Computed values

| Compound | Symmetry | Theory | AFQMC correction to the cohesive energy [eV/atom] |
|---|---|---|---|
| AsNaSr | P-62m | AFQMC on cohesion (against r2SCAN+rVV10) | -0.22 |
| Li3O4Sb | P2/c | AFQMC on cohesion (against r2SCAN) | 0.03 |
| O4SnZr | P2/c | AFQMC on cohesion (against r2SCAN) | 0.09 |
| AgFSSr | P4/nmm | AFQMC on cohesion (against r2SCAN) | -0.06 |
| herzenbergite (SSn) | - | AFQMC on cohesion (against r2SCAN+rVV10) | -0.02 |
| antiperovskite BrNa3O | - | AFQMC on cohesion (against r2SCAN) | 0.06 |
| dolomite-type BaTi(BO3)2 | R-3 | AFQMC on cohesion (against r2SCAN) | -0.13 |
| BeGeN2 | Pna21 | AFQMC on cohesion (against r2SCAN) | 0.03 |
| KYO2 | R-3m | AFQMC on cohesion (against r2SCAN) | 0.05 |
| As2BaCa2 | P-3m1 | AFQMC on cohesion (against r2SCAN+rVV10) | -0.38 |
| BiO3Sc | R3c | AFQMC on cohesion (against r2SCAN) | 0.01 |
| As4Ga2SiZn | I-42m | AFQMC on cohesion (against r2SCAN) | 0.05 |